Simulation summary

PbZn₂HgS₄ in I4̄2m by PBEsol → static dielectric constant 13.1
Fr₂AgAsCl₆ in Fm3̄m by PBEsol → static dielectric constant 14.0
SrCdSSe in R3m by r²SCAN+D3(BJ)-ATM → static dielectric constant 17.1
CuNO₃ in R3̄c by PBEsol+U → static dielectric constant 11.7
LiIrS₂ in P3m1 by PBEsol (remark: doubtful) → static dielectric constant 13.2
NiAs-type MgTe in P63/mmc, -3% biaxial strain in the (11-20) plane by PBEsol → static dielectric constant 17.5 [expt.: unstrained MgTe (β, wurtzite, P63mc): static permittivity 6.1]
ScZn2SbS6 in R3 by r²SCAN (remark: doubtful) → static dielectric constant 29.7
Li2CdSiSe4 in I-4 by r²SCAN+D3(BJ) → static dielectric constant 7.8
CsSnF₂Br in Cm, uniaxially strained by -1.5% along [010] by PBEsol → static dielectric constant 12.9
Cs₂SrSn₂Se₂S₂ in C2/m by r²SCAN → static dielectric constant 11.1
Ba₃AsCl₃ in Pm3̄m by N12 (remark: doubtful) → static dielectric constant 12.9
CaPb4S5 in I4/m by PBEsol (remark: doubtful) → static dielectric constant 63.7
AgSc₂AsSe₂ in I4̄m2, uniaxially strained by +1% along [100] by r²SCAN → static dielectric constant 10.0
Ca2LaTaO6 in R-3 by PBEsol → static dielectric constant 29.1 [expt.: Ca2LaTaO6 (P21/c): static permittivity 23 (ceramic, at microwave frequency)]
ordered AgBS₀.₅Se₁.₅ in C2 by PBEsol → static dielectric constant 11.2
La2PbSnO6 in R-3 by PBEsol → static dielectric constant 26.6